First-principles data

IrO2 (P42/mnm), dissolved Ag, rich limits set by the pure elements or spontaneous vacancies, ignoring other compounds; r²SCAN (remark: this method missed its lab check; this route is in doubt); equilibrium activation energy for diffusion by the Ir vacancy mechanism, relative to its most stable site (Ir-rich limit) 8.45 eV; equilibrium activation energy for diffusion by the Ir vacancy mechanism, relative to its most stable site (O-rich limit) 5.59 eV